First-principles data

## amorphous InGaZnO4 (cooled at 3 K/ps), O atom (bonded to 1 In and 1 Ga; 3.94 Å from the defect) at interstitial H (charge -1; as a hydroxyl; nearest metals Zn at 2.5 Å, Ga at 2.7 Å, Ga at 2.8 Å, Zn at 2.8 Å and In at 2.9 Å)
HSE06 on r²SCAN geometries results
remark: such values missed their lab check; a learned potential made the glass; metals trap two of the electrons, and in HSE06 such forms are almost never as stable as charge +1; the sign means little, as η is near 1
quadrupole coupling C_Q of ¹⁷O: 5.34 MHz